| Crystal | Space group | System | Functional | Remark | E_form [eV] |
|---|---|---|---|---|---|
| Ca3YNi8 | Cm, No. 8 | neutral vacant Ca site (VCa) (next to 3 Ca, 12 Ni and 1 Y), vs. pure elements, 36 atoms/cell | DFT-PBEsol | - | 1.08 |
| Ba2Pt6SnGe | C2/m | neutral Ge interstitial, 30-atom cell, from the pure elements | DFT-r2SCAN | - | 0.23 |
| ZrI2 | - | neutral vacant Zr site (VZr) in a sheet, 36-atom supercell, I-rich conditions | DFT-r2SCAN | doubtful: it includes the strain energy of another functional's geometry | -2.31 |
| Ti3Nb2Al2 | R-3m, No. 166 | neutral Al-on-Ti antisite defect (AlTi) (next to 4 Al, 6 Nb and 4 Ti), vs. pure elements, 28 atoms/cell | LAK | doubtful: it includes the strain energy of another functional's geometry | -0.43 |
| YbCu4Al8 | Immm, No. 71 | neutral Cu-on-Al antisite defect (CuAl) (10-fold site), vs. pure elements, 26 atoms/cell | MACE-MPA-0 (machine-learned potential) | - | -0.33 |
| KAg2FeV2O8 | P-3 | neutral K-on-Ag antisite, 42-atom cell, from the pure elements | BEEF-vdW | not the ground state; doubtful: it includes the strain energy of another functional's geometry | -2.36 |
| La2PbI2 | P-3m1, No. 164 | neutral vacant Pb site (VPb), vs. pure elements, 35 atoms/cell | r²SCAN+D3(BJ) | doubtful | 3.10 |
| Ba2HgPSb | P-1, No. 2 | neutral vacant P site (VP), vs. pure elements, 30 atoms/cell | DFT-PBEsol | - | 1.38 |
| NiSe2O5 | C2/c, No. 15 | neutral vacant O site (VO) (site 1 of 3), vs. pure elements, 32 atoms/cell | DFT-r2SCAN | - | 1.62 |
| MgLaPd | P-62m, No. 189 | neutral Mg-on-La antisite defect (MgLa), vs. pure elements, 27 atoms/cell | AM05 | doubtful: it includes the strain energy of another functional's geometry | 0.92 |
| CoNiCu | P4mm, No. 99 | neutral vacant Co site (VCo) (next to 4 Co and 8 Cu), vs. pure elements, 54 atoms/cell | PET-OMat-S (machine-learned potential) | - | 0.99 |
| RhHg2 | P4/mmm, No. 123 | neutral Hg-on-Rh antisite defect (HgRh), 24-atom supercell, Rh-rich conditions | r²SCAN+SOC | - | 1.10 |
| In4GaAl3P8 | Pm, No. 6 | neutral vacant Al site (VAl) (site 1 of 3), vs. pure elements, 32 atoms/cell | DFT-r2SCAN | - | 5.04 |
| Pd3CuZn2 | P4/mmm, No. 123 | neutral vacant Pd site (VPd) (next to 4 Cu, 6 Pd and 4 Zn), vs. pure elements, 24 atoms/cell | DFT-PBEsol | - | 1.58 |
| Mn5B2Ge | Fmmm | neutral B-on-Ge antisite, 32-atom cell, from the pure elements | MACE-MPA-0 (machine-learned potential) | - | -0.37 |
| CdZn3Se2Te2 | Pmm2, No. 25 | neutral vacant Zn site (VZn) (next to 4 Te), vs. pure elements, 32 atoms/cell | SevenNet-0 (machine-learned potential) | - | 1.53 |
| GaAl5P6 | R3 | neutral Ga vacancy, 48-atom cell, from the pure elements | DFT-PBEsol | - | 4.76 |
| InGa5P4As2 | Pm | neutral Ga vacancy (site 1 of 5), 24-atom cell, from the pure elements | AM05 | doubtful: it includes the strain energy of another functional's geometry | 3.71 |
| Sc5O2 | P-1, No. 2 | neutral vacant Sc site (VSc) (site 3 of 3), 28-atom supercell, Sc-rich conditions | DFT-r2SCAN | - | 2.03 |
| LaSnBi2 | P4/mmm, No. 123 | neutral native Sn interstitial (Sn_i), vs. pure elements, 32 atoms/cell | WC | doubtful: the cell, or its vacuum, may be too small for this result | 1.95 |
| Zr5P2Se4 | C2/m, No. 12 | neutral P-on-Se antisite defect (PSe) (6-fold site), vs. pure elements, 33 atoms/cell | HSE06+D3(BJ) | doubtful: it includes the strain energy of another functional's geometry | 0.07 |
| In3GaAl2P6 | Cm, No. 8 | neutral vacant Al site (VAl) (site 1 of 2), vs. pure elements, 36 atoms/cell | SevenNet-l3i5+D3(BJ) (machine-learned potential) | - | 2.76 |
| Au3Ag3In2 | P3m1, No. 156 | neutral Ag-on-In antisite defect (AgIn) (next to 3 Ag and 6 In), vs. pure elements, 32 atoms/cell | DFT-HSE06 | doubtful: it includes the strain energy of another functional's geometry | -0.57 |
| TaNb5P6 | C2, No. 5 | neutral vacant P site (VP) (site 2 of 4), vs. pure elements, 36 atoms/cell | DFT-r2SCAN | doubtful | 4.25 |
| W3Mo3RuIr | R3 | neutral Ru-on-Ir antisite, 32-atom cell, from the pure elements | r²SCAN+SOC | - | 0.56 |
| Hf7TiC8 | P4/mmm, No. 123 | neutral O interstitial (O_i), vs. pure elements, 32 atoms/cell | DFT-HSE06 | doubtful: it includes the strain energy of another functional's geometry | 0.72 |
| Rb2KAs | P63/mmc, No. 194 | neutral vacant As site (VAs), vs. pure elements, 32 atoms/cell | DFT (LDA) | doubtful: it includes the strain energy of another functional's geometry | 2.14 |
| Zr8C4O3 | C2/m, No. 12 | neutral H interstitial (H_i), vs. pure elements, 30 atoms/cell | DFT-PBEsol | - | -0.70 |
| HfIr2Zn | Fm-3m, No. 225 | neutral vacant Ir site (VIr), vs. pure elements, 32 atoms/cell | LDA+SOC | doubtful: it includes the strain energy of another functional's geometry | 1.88 |
| In3GaAs4 | Pmm2, No. 25 | neutral native Ga interstitial (Ga_i), vs. pure elements, 32 atoms/cell | DFT-HSE06 | doubtful: it includes the strain energy of another functional's geometry | 2.70 |
| Ge8SSe7 | Cm, No. 8 | neutral Ge-on-Se antisite defect (GeSe) (site 3 of 5), vs. pure elements, 32 atoms/cell | DFT-HSE06 | doubtful: it includes the strain energy of another functional's geometry | 2.25 |
| RbLiHgF6 | P312, No. 149 | neutral native Hg interstitial (Hg_i), vs. pure elements, 27 atoms/cell | DFT (LDA) | doubtful: it includes the strain energy of another functional's geometry | -4.73 |